According to r²SCAN, La4RuCu2Au [Pmm2] has a volume of 25.5 Å³ per atom.
According to r2SCAN+rVV10, tetragonal Bi9La2Ca [P4/mmm] has a D(E) averaged from about 0.4 eV below to about 0.4 eV above EF of 0.529 states/eV per atom.
According to PET-OMAD-S (machine-learned potential), tetragonal Sn2Mg2Ba [P4/nmm] has a volume of 28.5 Å³ per atom.
At the r²SCAN level, a neutral Te vacancy (site 4 of 6) in MgCd2Zn3Te6 [Pmm2] (24-atom cell) shows a mean outward displacement of first-shell atoms from the defect site of -0.241 Å and a max. displacement of host atoms of 1.116 Å.
At the HISS level, the (110) monoclinic V2Ga2O7 surface [C2/m] (4.9 Å slab) (remark: doubtful: it includes the strain energy of another functional's geometry) shows a surface energy σ of 0.53 J m⁻².
According to HSE, the (11-20) rhombohedral AgAuMgSr surface [R3m] (9.4 Å slab) (remark: doubtful: it includes the strain energy of another functional's geometry) has a surface energy σ of 0.71 J m⁻².
According to r2SCAN+SOC, the (100) orthorhombic HfCa2O4 surface [Pbam] (14.2 Å slab) has an E_vac − E_CBM of 2.99 eV.
According to DFT-LDA, a (001) film of VP4 (about 8 Å thick, with As for the outermost P) has an electron work function of 5.21 eV.
At the PET-OMAD-S (machine-learned potential) level, cubic In4AgCu3Hf4Mg4 [P-43m] shows a volume of 18.7 Å³ per atom.
According to GGA-PBEsol, monoclinic NiMnPdCo [C2/m] has a D(E) averaged from about 0.4 eV below to about 0.4 eV above EF of 1.414 states/eV per atom, a spin polarisation of the electronic states near the Fermi level of -15.77 % and a largest local magnetic moment (spin contribution) of 1.800 Bohr magnetons.
According to v2-sregTM, the (001) orthorhombic Zr2HfSc surface [Pnma] (19.2 Å slab) has an electron work function of 3.27 eV.
At the r²SCAN level, a 2D sheet of ScSbSe2Te (remark: doubtful) shows an ionization potential of 4.97 eV.